DFT results

Formula, Space group, Theory, Result
CoNi7Pt4, P-1, DFT-r2SCAN, average Bader volume per Co atom 10.1 Å³; average Bader volume per Ni atom 10.4 Å³; average Bader volume per Pt atom 16.4 Å³
InVTe₂O₈, "P2₁/c, monoclinic", r²SCAN+rVV10, average Bader volume per In atom 11.4 Å³; average Bader volume per V atom 7.4 Å³; average Bader volume per Te atom 17.0 Å³; average Bader volume per O atom 14.2 Å³
Ba₃Y₂MoO₉, "C2/c, monoclinic", DFT-r2SCAN, average Bader volume per Ba atom 23.3 Å³; average Bader volume per Y atom 12.1 Å³; average Bader volume per Mo atom 8.4 Å³; average Bader volume per O atom 14.3 Å³
Rh₃AgZn₄, "P4/mmm, tetragonal", DFT-r2SCAN, average Bader volume per Rh atom 16.4 Å³; average Bader volume per Ag atom 17.3 Å³; average Bader volume per Zn atom 11.0 Å³